{"formula": "Ba2Cd2Au4ZnAg", "sg": "C222", "xc": "PET-MAD-S 1.6 (machine-learned potential)", "frequency of the lowest Γ-point optical mode (negative values denote imaginary frequencies) [1/cm]": 37.21}
{"formula": "Ba₄CaSe₅", "sg": "I4/mmm, no. 139", "case": "on the lattice of Ba4CaTe5", "xc": "LMBJ", "computed direct band gap [eV]": 2.993}